| crystal | space group | system | functional | result |
|---|---|---|---|---|
| ZrZnAl2 | P4_2/mmc | - | DFT (r2SCAN) | magnetic moment per atom 0.00 Bohr magnetons per atom |
| Ca2MgP2 | Cmc2_1 | - | perturbation theory for the dielectric response (r²SCAN) | clamped-ion dielectric constant ε_∞ for polaron modeling 7.15 |
| ScBe2B2C | I4/mmm | ISPIN = 1 | DFT (r2SCAN) | mass density 2.84 g cm⁻³; crystal binding energy relative to isolated atoms 5.56 eV/atom; DOS at E_F 0.296 per eV per atom |
| NaCaPdH4 | I4mm | - | DFT (r2SCAN) | mass density 3.62 g cm⁻³; E_hull (compound itself excluded from the hull) 96 meV atom⁻¹; crystal binding energy relative to isolated atoms 2.77 eV/atom; DOS at E_F 0.07 per eV per atom |